r2SCAN+rVV10 predicts that Na on As's site in alpha-As2Te3 (C2/m) (on the 4i site with 3 Te neighbours at a mean 2.66 Å) has a dNN(Na–Te) at q = 0 of 3.12 Å, a sodium displacement from the lattice site in the 0 charge state of 0.68 Å, a dNN(Na–Te) at q = -2 of 3.08 Å and a sodium displacement from the lattice site in the -2 charge state of 0.81 Å.